1. SrAg<sub>2</sub>GaF<sub>8</sub> [P2/m]: r²SCAN (remark: has imaginary modes; without LO-TO splitting) highest zone-center phonon 528 cm-1
2. Sc<sub>3</sub>Sb<sub>2</sub>Te [Immm]: r²SCAN plasma energy (a) 3.6 eV, plasma energy (b) 3.8 eV, plasma energy (c) 3.6 eV
3. GeSi3 [P-4m2]: r²SCAN band edge's slope at 300 K (valence edge at a fixed lattice) 0.12 meV/K, band edge's zero point shift (valence edge at a fixed lattice) 29 meV, band edge's shift at 300 K (valence edge at a fixed lattice) 51 meV
4. beta-silicon triboride, mobile electrons: HSE06 with spin–orbit coupling Seebeck coefficient at 900 K (doping 1e+18 per cm³) -660 μV/K, Seebeck coefficient at 900 K (doping 1e+19 per cm³) -462 μV/K, Seebeck coefficient at 900 K (doping 1e+20 per cm³) -267 μV/K, Seebeck coefficient at 900 K (doping 1e+21 per cm³) -85 μV/K
5. Ag2HgSiTe2Se2 [C2]: r2SCAN+rVV10 energy above hull 67 meV/atom, cohesive energy 2.98 eV/atom, density 6.44 g/cm³, formation energy with spin-orbit coupling -0.191 eV/atom
6. La<sub>3</sub>CuSiS<sub>7</sub> [P6<sub>3</sub>], mobile electrons: r2SCAN with spin–orbit coupling Seebeck coefficient at 900 K (doping 1e+18 per cm³) -648 μV/K, Seebeck coefficient at 900 K (doping 1e+19 per cm³) -450 μV/K, Seebeck coefficient at 900 K (doping 1e+20 per cm³) -251 μV/K, Seebeck coefficient at 900 K (doping 1e+21 per cm³) -51 μV/K
7. CaIn<sub>2</sub>P<sub>2</sub> [P6<sub>3</sub>/mmc]: r²SCAN rms displacement at 298 K (Ca, c) 0.105 Å, rms displacement at 298 K (Ca, perpendicular to c) 0.097 Å, rms displacement at 298 K (In, c) 0.091 Å, rms displacement at 298 K (In, perpendicular to c) 0.097 Å, rms displacement at 298 K (P, c) 0.096 Å, rms displacement at 298 K (P, perpendicular to c) 0.084 Å
8. Ca<sub>5</sub>Zr<sub>3</sub>F<sub>22</sub> [P2<sub>1</sub>2<sub>1</sub>2]: r²SCAN elastic constant (C11) 169 GPa, elastic constant (C12) 63.9 GPa, elastic constant (C13) 73.3 GPa, elastic constant (C22) 147 GPa, elastic constant (C23) 66.1 GPa, elastic constant (C33) 114 GPa
9. Mg<sub>2</sub>TeO<sub>5</sub> [C2/c]: r²SCAN formation energy -2.12 eV/atom
10. cesium iodate [Pmn2<sub>1</sub>]: r²SCAN mean on site force constant (Cs) 34 N/m, mean on site force constant (I) 643 N/m, mean on site force constant (O) 201 N/m
11. La2Ti2O7 [P21], electrons: HSE06 with spin–orbit coupling highest power factor over relaxation time (300 K) 4.7 ×10¹⁰ W/(m K² s), highest power factor over relaxation time (600 K) 11 ×10¹⁰ W/(m K² s), highest power factor over relaxation time (900 K) 15 ×10¹⁰ W/(m K² s)
12. Rb<sub>4</sub>CdV<sub>5</sub>O<sub>15</sub>Cl [P4]: r²SCAN largest shear thickness coupling k2 10.4 %, largest clamped film e31f 0.51 C/m², largest harvesting figure 3.8 GPa
13. La<sub>3</sub>SbO<sub>4</sub>Cl<sub>4</sub> [Pmm2]: r²SCAN (remark: without LO-TO splitting) highest zone-center phonon 518 cm-1
14. AgIn<sub>3</sub>As<sub>2</sub>S<sub>2</sub> [P-4m2], at T = 600 K: r2SCAN+rVV10 frequency below which heat is carried in 100 nm grains (50%) 54 cm-1, frequency below which heat is carried in 100 nm grains (90%) 133 cm-1
15. Zn<sub>3</sub>InAlO<sub>6</sub> [R3m], hole carriers: HSE06 with spin–orbit coupling Seebeck coefficient at 600 K (doping 1e+18 per cm³) 698 μV/K, Seebeck coefficient at 600 K (doping 1e+19 per cm³) 500 μV/K, Seebeck coefficient at 600 K (doping 1e+20 per cm³) 302 μV/K, Seebeck coefficient at 600 K (doping 1e+21 per cm³) 113 μV/K
16. La<sub>2</sub>CrSbO<sub>7</sub> [Imma], at T = 600 K: r2SCAN+U median free path (heat carriers) 12 nm, median speed (heat carriers) 3.2 km/s, median lifetime (heat carriers) 3.2 ps
17. AlPSeS3 [P1], at 600 K: r²SCAN lattice thermal conductivity (a) 2.7 W/(m K), lattice thermal conductivity (b) 2.5 W/(m K), lattice thermal conductivity (c) 3.0 W/(m K)
18. Si2Se3S [Cm], electrons: r2SCAN with spin–orbit coupling Seebeck coefficient at 300 K (doping 1e+18 per cm³) -486 μV/K, Seebeck coefficient at 300 K (doping 1e+19 per cm³) -291 μV/K, Seebeck coefficient at 300 K (doping 1e+20 per cm³) -117 μV/K, Seebeck coefficient at 300 K (doping 1e+21 per cm³) -32 μV/K
19. praseodymium pentaphosphide [P2<sub>1</sub>/m], hole carriers: HSE06 Seebeck coefficient at 600 K (doping 1e+18 per cm³) 458 μV/K, Seebeck coefficient at 600 K (doping 1e+19 per cm³) 381 μV/K, Seebeck coefficient at 600 K (doping 1e+20 per cm³) 204 μV/K, Seebeck coefficient at 600 K (doping 1e+21 per cm³) 82 μV/K
20. Sr<sub>2</sub>ZnTeO<sub>6</sub> [C2/m]: r²SCAN electron Frohlich coupling 1.86, electron polaron binding 108 meV, electron polaron mass 0.51 m_e, mean longitudinal polar phonon 56 meV
21. Na5ReO6 [C2/m]: r²SCAN rms displacement along one axis at 298 K (Na) 0.118 Å, rms displacement along one axis at 298 K (Re) 0.066 Å, rms displacement along one axis at 298 K (O) 0.084 Å
22. K<sub>2</sub>CuP [Cmcm]: r2SCAN+rVV10 (remark: without LO-TO splitting) highest zone-center phonon 356 cm-1
23. CaHgO<sub>2</sub> [R-3m], at T = 600 K: r²SCAN lattice thermal conductivity (a) 6.6 W/(m K), lattice thermal conductivity (b) 6.6 W/(m K), lattice thermal conductivity (c) 9.6 W/(m K)
24. Mg3ZnO4 [R-3m], holes: HSE06 with spin–orbit coupling Seebeck coefficient at 900 K (doping 1e+18 per cm³) 841 μV/K, Seebeck coefficient at 900 K (doping 1e+19 per cm³) 643 μV/K, Seebeck coefficient at 900 K (doping 1e+20 per cm³) 445 μV/K, Seebeck coefficient at 900 K (doping 1e+21 per cm³) 254 μV/K
25. Ga<sub>2</sub>AlAsTe<sub>3</sub> [Cm], at T = 300 K: r2SCAN+rVV10 median speed (heat carriers along the worst direction) 1.1 km/s, median lifetime (heat carriers along the worst direction) 32 ps
26. PrInO3 [Pnma]: r²SCAN strongest infrared line 378 cm-1, strongest infrared line's intensity 663 km/mol, total infrared intensity 3957 km/mol, highest polar longitudinal frequency 618 cm-1
27. LaPtGe<sub>2</sub> [Cmcm]: r²SCAN highest mode slope 3.5 cm-1/GPa, highest mode Gruneisen parameter 1.61, least Gruneisen parameter of modes from 50 cm-1 0.3, bulk modulus 105 GPa
28. LuCuO<sub>2</sub> [P6<sub>3</sub>/mmc], mobile electrons: r2SCAN with spin–orbit coupling Seebeck coefficient at 600 K (doping 1e+18 per cm³) -551 μV/K, Seebeck coefficient at 600 K (doping 1e+19 per cm³) -355 μV/K, Seebeck coefficient at 600 K (doping 1e+20 per cm³) -180 μV/K, Seebeck coefficient at 600 K (doping 1e+21 per cm³) -100 μV/K
29. CuCo(PO<sub>4</sub>)<sub>2</sub> [P2<sub>1</sub>/m]: r2SCAN+U (remark: without LO-TO splitting) highest zone-center phonon 1164 cm-1
30. MgFeAlO<sub>4</sub> [P4<sub>1</sub>22], at T = 600 K: r2SCAN+U frequency below which heat is carried (50%) 84 cm-1, frequency below which heat is carried (90%) 156 cm-1
31. Cs<sub>4</sub>Cu<sub>3</sub>F<sub>10</sub> [C2]: r²SCAN magnetic moment 0.18 μB/atom
32. hcp rhenium: r²SCAN (remark: without LO-TO splitting) highest zone-center phonon 114 cm-1